lanthanum and tantalum co-doped tetragonal-phase ZrO2 (P42/nmc), at 6.25% and 6.25% of cation sites, respectively, clamped to the polar phase's (001) plane at -2% biaxial strain, in its own lowest orientation, one quasi-random Zr28La2Ta2O64 cell; r²SCAN (remark: not checked against measurements); max(apc, bpc, cpc): 5.272 Å